[hybrid DFT (HSE06)] near-interface interstitial H atom in the pseudomorphic In0.5Ga0.5As-on-InP(001) stack, 3.4 Å into the InP layer from interface 1, coordination 1 P (q = +1) and 1 In (q = -1) (remark: one site in one model; this method missed its lab check): isotropic hyperfine coupling constant A_iso of the 115In nucleus with the most spin density, charge state 0 = 3532.3 MHz